Computed values

Crystal; Symmetry; Theory; Shear modulus G [GPa]; Young's modulus [GPa]; lab value
AgPb2Mg2V3O12; I4_1/acd; r2SCAN+U; 45; 117; -
Tl2TaNb2S6; R32; r2SCAN+rVV10; 37; 93; -
cubic Mg3As2; Ia-3; r2SCAN+rVV10; 31; 77; -
Cu3In7; Im-3m; r²SCAN; 14; 40; -
RaN4; Pnma; r²SCAN; 14; 37; -
As; Cmce; r2SCAN+D4; 17; 44; As (R-3m): Young's modulus = 75.8 GPa
BPH2; P3m1; r2SCAN+rVV10; 33; 79; -
YRh3O6; C2/m; r²SCAN; 70; 182; -